Within r2SCAN meta-GGA, an O atom (bonded to 3 Ga at 1.85 to 1.99 Å) (the lower in coupling of 2 such) in amorphous ternary oxide containing gallium and zinc in a mole ratio of 5 to 1 (defect-free quenched configuration #1) (remark: such values missed their lab check; a learned potential made the glass) is found to have a ¹⁷O NMR quadrupolar coupling parameter C_Q of 5.59 MHz and an asymmetry η_Q of the quadrupole coupling tensor of 0.31.
A Zn_In center in IGZO (space group P2/m, monoclinic) (Ga and Zn ordered in rows, charge +1, spin 1, on the In site with 6 O at a mean 2.19 Å, about Cs symmetry, nucleus: In with 6 O at 2.16 to 2.23 Å, 3.86 Å from the atom with the most spin, mean of 2 alike) was studied in PBEsol on HSE06 geometries (remark: the isotropic part lacks core polarization), where its ¹¹⁵In isotropic hyperfine constant equals -17.1 MHz and its b(¹¹⁵In) (A∥ = a + 2b) equals -0.17 MHz.
Within RPBE//rev-vdW-DF2, the elementary reaction SiH4* → SiH3* + H* on the Si-terminated (111) surface of C54-phase TiSi2 at a preadsorbed Cl coverage of 7.3 nm⁻² (surface cell area 1.36 nm²) (remark: the layer has a lower arrangement that the search missed; the surface itself rearranges; counts from the reactant's rearranged layer; the top may be too high, as its layer is in a higher form than the reactant's; may include a further rebuilding of the surface; any barrier to entering the layer is left out) is found to have an E_TS − E(gas-phase reactant) of 1.15 eV.
Within RPBE//rev-vdW-DF2, SiHF3* → SiF3* + H* on Rh(111) (remark: it probably has a faster way to split; no saddle was found on the path; the reactant is unbound in this method, so this means little; the top lies below the separated reactants or products) is found to have a ΔE_max of the proposed path vs. adsorbed reactant of -0.03 eV.
Within ωB97M-V//ωB97X-D3(BJ), the reaction CHF2CH2(g) + e⁻ → C2H3F(g) + F⁻(g) (parent molecule: 2,2-difluoroethyl radical) (remark: not checked against measurements) is found to have a thermodynamic threshold (T = 0 K) of -1.06 eV.
Within PBEsol ΔSCF on r²SCAN+rVV10 geometries, a surface Ir atom (bonded to H and 9 Ir; level with the adsorbate-free surface's top heavy atom; one of 2 alike) beside reacted SiH2Cl2 (split into Cl2Si (on Ir) and 2 × H (on Ir)) on bare Ir(111) (coverage 0.98 per nm²) (remark: its lab check passed, but had no case like this; other products may be lower) is found to have an Ir 4f7/2 binding energy (referenced to the Fermi level, calibrated to one measured line) of 60.38 eV and a binding energy offset of the iridium 4f7/2 photoemission peak from the substrate's own peak of -0.43 eV.
A C atom (bonded to H, C and N; one of 2 alike) of intact adsorbed 1,3-dimethylimidazol-2-ylidene on bare Cu(111) (coverage 1.14 per nm²) was studied in r²SCAN ΔSCF on r²SCAN+rVV10 geometries (remark: not checked against measurements; the hole is probably overscreened in this small cell; a charge-transfer final state, so the main line may lie higher), where its core-level C 1s binding-energy shift (relative to C bonded to H, C and N in gaseous IMe, after adding the adsorbate-free surface's work function) equals 0.15 eV and its final-state (screening) part of the C 1s shift (relative to C bonded to H, C and N in gaseous IMe, after adding the adsorbate-free surface's work function) equals -1.97 eV.
A H_O center in β-gallium oxide (at the 4i position with 3 Ga nearest neighbours at 1.87 Å on average) was studied in r2SCAN meta-GGA, where its H–Ga nearest-neighbour bond length for charge +1 equals 1.72 angstrom, its H displacement from the ideal lattice site, charge state +1 equals 0.31 angstrom, its H–Ga nearest-neighbour bond length for charge -1 equals 1.50 angstrom and its H displacement from the ideal lattice site, charge state -1 equals 0.64 angstrom.
the gas-phase ion-pair formation e⁻ + SiMe(NH2)3 → Si(NH2)3⁺ + CH3⁻ + e⁻ was studied in CCSD(T)//ωB97X-D3(BJ) (remark: not checked against measurements), where its thermodynamic threshold (T = 0 K) equals 9.32 eV.
Within r²SCAN with HSE06 band edges, P on O's site in ZrO2 (space group Pca21) (on the 4a site with 3 Zr + 1 O neighbours at a mean 2.23 Å) (remark: a further charge may be stable; this method missed its lab check) is found to have a maximum stable charge state of 5 e and a lowest value of q among the stable charge states of -1 e.
the gas-phase reaction MoF → Mo + F was studied in ωB97M(2)//PBE0-D3(BJ), where its bond dissociation energy at 298 K (as an enthalpy) equals 470.3 kJ/mol.
An added F atom (bonded to 1 Si at 1.60 Å; 0.4 Å into the amorphous SiO2 from the Si/SiO2 interface at the channel's upper face) at a Si dangling bond (backed by two Si and one O) with added F (charge 0; 0.2 Å into the Si from the Si/SiO2 interface at the channel's upper face) in a stack of (001) silicon with HfO2 over an interlayer of SiO2 was studied in HSE06 ΔSCF (remark: atoms' shifts narrowly missed their lab check; one small model of the interface), where its F 1s peak position in binding energy (zero at the Si VBM, one-point experimental calibration) equals 685.12 eV.
The reaction [CHO2]* + Hf(NMe2)4 → NMe2* + [CHO2]Hf(NMe2)3* (Hf(NMe2)4 = tetrakis(dimethylamido)hafnium) at a full inhibitor layer of HCOOH (bound by HCOOH → CHO2* + ½ H2; 7.6 per nm²), less one molecule per cell, on clean (0001) surface of ruthenium (1.57 nm² supercell) was studied in rev-vdW-DF2//r²SCAN+rVV10 (remark: not checked against measurements), where its reaction energy before product desorption, relative to the separated reactants equals -0.65 eV.
the gas-phase reaction Ru(Me-amd)2(CO)2 → Ru(Me-amd)(CO)2 + Me-amd (Me-amd: N,N'-dimethylacetamidinato) was studied in a collision-limit estimate on ωB97M(2)//PBE0-D3(BJ) (remark: not checked against measurements), where its log10 of the upper limit to the high-pressure-limit rate constant (s⁻¹) at 200 °C equals -14.9, its log10 of the upper limit to the high-pressure-limit rate constant (s⁻¹) at 300 °C equals -8.5 and its log10 of the upper limit to the high-pressure-limit rate constant (s⁻¹) at 400 °C equals -3.9.
gaseous SnH2(OH2)⁻ (doublet, in loosely held pieces, anion of: aquadihydridotin) was studied in ωB97X-D3(BJ), where its shortest d(Sn–H) equals 1.807 angstrom and its r(Sn-O) equals 3.818 angstrom.
H3PO4-induced aluminum–nitrogen bond cleavage in [Al(OH)3–NH2]⁻(aq) (a molecular model of AlN under basic conditions) (3 added explicit waters, c(etchant) = 1 mol/L, via initial addition of the new group to the metal) was studied in ωB97M-V/SMD//B3LYP-D4 (remark: this method missed its lab check; includes the metal's uptake of water; the metal may hold too few waters), where its free energy of the pre-reaction complex with respect to the isolated reactants at 25 °C equals -91.8 kJ/mol, its G(TS1) − G(separated reactants) for Al–O formation at 25 °C equals -82.1 kJ/mol, its intermediate free energy referenced to the free reactants (bond not yet broken, entering group other than water bonded to the metal, 25 °C) equals -114.7 kJ/mol, its ΔG_TS2 relative to the free reactants (Al-N breaking, T = 25 °C) equals -92.7 kJ/mol and its ΔG(separated reactants → product complex) at 25 °C equals -134.1 kJ/mol.
the gas-phase dissociation AsH2(tBu) → AsH2 + tBu was studied in CCSD(T)//ωB97X-D3(BJ) (remark: not checked against measurements), where its bond strength (BDE, 0 K) equals 2.44 eV.
Within r²SCAN+rVV10, the band of the Si-H stretch of SiH bonded to three Si (4 modes per cell) at the reacting site before the step Si-H* + RuCp2 → Si-Ru(C5H5)* + CpH on (2×1)-reconstructed Si(100) surface with each dimer atom capped by a single H (cell area 1.2 nm²) is found to have an average length of the stretching bonds of 1.493 angstrom and a Cartesian IFC between the bonded atoms in the bond direction of 16.1 eV/Å².
Within DD-RSH-CAM, a Ge_Zr center in HZO (space group Cmmm, orthorhombic) (remark: the carriers may be the host's own; a charge may not be stable) is found to have a maximum stable charge state of 2 e.
The reaction O-H* + Ru(EtCp)2 → O-Ru(EtCp)* + EtCpH (Ru(EtCp)2 = bis(ethylcyclopentadienyl)ruthenium) at a full inhibitor layer of (dimethylamino)trimethylsilane (bound by SiMe3(NMe2) + H* → SiC3H9* + C2H7N; 2.7 per nm²) on amorphous Al2O3 with 7.2 OH per nm² (1.11 nm² cell) was studied in rev-vdW-DF2//r²SCAN+rVV10 (remark: not checked against measurements; a higher saddle may lie on the way; from a constrained structure, not a true saddle; one patch of a glass that a learned potential made; the slab has a lower form), where its TS energy relative to separated reactants equals 2.94 eV, its surface reaction barrier starting from the adsorbed state equals 3.65 eV and its inhibitor-induced shift in transition-state energy (inhibited minus uninhibited surface, each at its best site) equals 2.00 eV.
Within B2GP-PLYP-D3(BJ)//ωB97X-D3(BJ), the gas-phase dissociation BMe2(CH2tBu) → BMe(CH2tBu) + CH3 (remark: not checked against measurements) is found to have a bond strength (BDE, 0 K) of 4.20 eV.
The reaction O-H* + SiH3(nBu) → O-SiH2(nBu)* + H2 (SiH3(nBu) = butylsilane) on SiOCH, modeled as methylated amorphous SiO2 with 2.8 Si-CH3 and 1.4 OH per nm² (at a gas pressure of 10 Pa, in a 1.45 nm² simulation cell) was studied in transition-state theory on ωB97M-V//r²SCAN+rVV10 (remark: r2SCAN+rVV10 missed its lab check on sticking probabilities; one patch of a glass that a learned potential made; the slab may have a lower form), where its Arrhenius activation energy for reaction from the adsorbed state (250 °C) equals 1.61 eV, its log k (base 10, k in s⁻¹) for the surface reaction from the adsorbed state at 250 °C equals -3.8, its log10 of the reverse rate constant in s⁻¹ at 250 °C equals -13.3 and its log10 γ (γ = reaction probability per collision) at 250 °C equals -15.7.
The reaction Si-H + H2O → Si-OH + H2 of one molecule with one Si-H bond in a-Si:H (10% H, H12Si108 cell) (at one 1.49 Å bond picked as typical, with the attacked Si bonded to H at 1.49, H at 1.49, Si at 2.34 and Si at 2.36 Å, and the leaving H to 1 Si, before the molecule comes) was studied in r²SCAN+rVV10 (remark: a learned potential made the glass), where its partial charge of the attacked silicon from Bader analysis equals 1.34 e and its partial charge (Bader) on the leaving H equals -0.63 e.
Within RPBE//rev-vdW-DF2, CH3CH adspecies on the Si-terminated (011) surface of PtSi (cell axes b < a < c) (remark: the same calculation in rev-vdW-DF2 missed its lab check) is found to have an energy of formation from CH4(g) and H2(g) of 2.16 eV.